{"compound": "Sb4BNAs4", "space_group": "I-4", "method": "MACE-MPA-0 (machine-learned potential)", "remark": "without LO-TO splitting", "top optical phonon [cm-1]": 459}
{"compound": "trigonal ZrSn₂S₃Se₃", "space_group": "P3m1, no. 156", "method": "PET-OMat-S+D3(BJ) (machine-learned potential)", "shear modulus (Hill average) [GPa]": 20.04, "Young's modulus (Hill average) [GPa]": 50.21, "elastic constant C11 [GPa]": 113.1, "elastic constant C12 [GPa]": 31.21, "elastic constant C13 [GPa]": 11.09, "elastic constant C33 [GPa]": 32.78}
{"compound": "Cs2KAc3Te6", "space_group": "C2/m", "method": "HSE06", "remark": "doubtful", "mean electron mass [m_e]": 0.48}
{"compound": "WSiO4", "space_group": "I41md", "method": "SOGGA", "volume [Å³/atom]": 9.4}
{"compound": "rhombohedral Cr-Al-Ga compound CrAlGa₃", "space_group": "R3̄m, no. 166", "method": "HSE06", "remark": "doubtful: the cell and its end members may not have kept one structure", "energy of mixing from CrGa4 and CrAl4 in the Im-3m structure [meV/atom]": -7.476}
{"compound": "orthorhombic Co₂PtNiAlSi", "space_group": "I2₁2₁2₁, no. 24", "system": "-1% biaxial strain in the (100) plane", "method": "AM05", "density of states within about 0.4 eV of the Fermi level [states/eV per atom]": 0.997}
{"compound": "orthorhombic Cu-Pt-Al compound CuPtAl₂", "space_group": "Cmmm, no. 65", "method": "N12", "remark": "without LO-TO splitting", "top optical phonon [cm-1]": 345}
{"compound": "tetragonal Li₂CaOS", "space_group": "P4/mmm, no. 123", "method": "PBEsol", "theoretical band gap [eV]": 2.71}
{"compound": "tetragonal Ga₇As₆P", "space_group": "I4̄m2, no. 119", "method": "PET-MAD-S 1.6+D3(BJ) (machine-learned potential)", "lowest optical phonon at the zone centre (negative if imaginary) [cm⁻¹]": 49.12, "mean lattice thermal conductivity at 300 K [W/(m K)]": 28.03, "lattice thermal conductivity across the c axis at 300 K [W/(m K)]": 32.11, "mean lattice thermal conductivity at 300 K with a single isotope of each element [W/(m K)]": 28.55}
{"compound": "orthorhombic SnGeO₄", "space_group": "Cmmm, no. 65", "method": "evGW@r2SCAN", "theoretical band gap [eV]": 3.72}
{"compound": "BiMoN3", "space_group": "Cmcm", "system": "-1% biaxial strain in the (001) plane", "method": "r²SCAN", "remark": "without LO-TO splitting", "top optical phonon [cm-1]": 893}
{"compound": "Mg3Zr", "space_group": "Cmmm", "method": "HSEsol", "density of states within about 0.2 eV of the Fermi level [states/eV per atom]": 0.579, "mean Fermi velocity [10⁵ m/s]": 5.119}
{"compound": "hexagonal yttrium indium oxide (YInO₃)", "space_group": "P6₃/mmc, no. 194", "system": "on the lattice of LaInO3", "method": "HSE06", "lowest optical phonon at the zone centre (negative if imaginary) [cm⁻¹]": -70.36}
{"compound": "BeTe", "space_group": "P42/mnm", "method": "DSH", "theoretical smallest direct gap [eV]": 3.217, "lab value": "BeTe (zinc blende, F-43m): smallest direct gap 4.1 eV (300 K, optical reflection)"}
{"compound": "orthorhombic Ir-Pd-Cd compound Ir₂PdCd₃", "space_group": "Cmmm, no. 65", "method": "MS0", "density of states within about 0.2 eV of the Fermi level [states/eV per atom]": 0.540}
{"compound": "AgScTe2", "space_group": "P-4m2", "method": "PBEsol", "elastic constant C33 [GPa]": 49.36, "elastic constant C44 [GPa]": 5.87, "Poisson's ratio (Hill average)": 0.439, "longitudinal speed of sound in a polycrystal [km/s]": 3.201, "transverse speed of sound in a polycrystal [km/s]": 1.053, "elastic Debye temperature [K]": 111.5}
{"compound": "tetragonal lanthanum nickel germanide LaNiGe", "space_group": "I4₁md, no. 109", "method": "r²SCAN", "remark": "without LO-TO splitting", "top optical phonon [cm-1]": 232}
{"compound": "rhombohedral aluminum gallium antimonide AlGaSb₂", "space_group": "R3m, no. 160", "system": "1 + 1 superlattice", "method": "PBEsol", "volume [Å³/atom]": 28.9}
{"compound": "L12 titanium trialuminide", "method": "PBEsol", "lowest optical phonon at the zone centre (negative if imaginary) [cm⁻¹]": 262.5}
{"compound": "cubic strontium indium tantalum oxide Sr₂InTaO₆", "space_group": "Fm3̄m, no. 225", "method": "HSE06", "energy of formation [eV/atom]": -2.73}
{"compound": "orthorhombic Cd₂AlAsN₄", "space_group": "Pmn2₁, no. 31", "method": "PBEsol", "remark": "doubtful", "hole mass (harmonic mean over directions) [m_e]": 1.165}
{"compound": "ZnSiN2", "space_group": "R-3m", "method": "PET-OMat-S+D3(BJ) (machine-learned potential)", "lowest optical phonon at the zone centre (negative if imaginary) [cm⁻¹]": 100.1}
{"compound": "TiTaCu2", "space_group": "P2/m", "method": "PBEsol", "lowest optical phonon at the zone centre (negative if imaginary) [cm⁻¹]": 60.32}
{"compound": "rhombohedral barium lanthanum niobium oxide Ba₂LaNbO₆", "space_group": "R3̄, no. 148", "method": "LDA (VWN)", "theoretical band gap [eV]": 3.18}